DFT results

We ran rev-vdW-DF2 on CH3Cl adsorbed on bare Cu(111) (coverage 1.14 per nm², intact) and found that its shortest bond from adsorbate Cl to surface Cu is 2.62 Å.

When BCl3 adsorbed on bare Cu2O(111) (coverage 0.81 per nm², intact) is calculated with r²SCAN+rVV10 (remark: the surface is metastable, as it has a lower form), the shortest bond from adsorbate Cl to surface Cu is 2.20 Å, the shortest bond from adsorbate B to surface O is 1.41 Å and the largest Δr(B–Cl) upon adsorption is 0.246 Å.